Task: estimate the MACE-MPA-0 (machine-learned potential) result for sodium at the calcium position (Na_Ca) in calcium ruthenium oxide (CaRuO₄) (I4₁/amd) (substitution level 1/6).
Answer: substitution energy 3.21 eV

Q: What does HSE06 give for lithium at the palladium position (Li_Pd) (site 1 of 4) in Pd₉Au₂Zn intermetallic (P4/mmm) (substitution level 1/18) (remark: doubtful: it includes the strain energy of another functional's geometry)?
A: The substitution energy is -1.08 eV.

Q: What does LDA give for Ge substituting for Al (site 2 of 3) in InGaAl3P5 (P1) (1 in 12) (remark: doubtful: it includes the strain energy of another functional's geometry)?
A: The substitution energy is 1.97 eV.

Q: What does HSE06 give for fluorine at the oxygen position (F_O) in pyrite IrO₂ (substitution level 1/16)?
A: The substitution energy is -0.49 eV.

Q: What does r2SCAN give for Mo substituting for Nb (site 3 of 3) in Nb5V (C2/m) (1 in 20) (remark: doubtful: it includes the strain energy of another functional's geometry)?
A: The substitution energy is -0.29 eV.

Q: What does r²SCAN+rVV10 give for Bi substituting for Mn in tau-MnAl (P4/mmm) (1 in 16)?
A: The substitution energy is 3.47 eV.

Q: What does rVV10 give for bismuth at the tellurium position (Bi_Te) (site 1 of 3) in In₄SSe₂Te₃ (Cm) (substitution level 1/9)?
A: The substitution energy is 0.87 eV.

Task: estimate the r2SCAN result for potassium at the cesium position (K_Cs) in cesium silver chloride (CsAgCl₃) (I4/mmm) (substitution level 1/6).
Answer: substitution energy 0.40 eV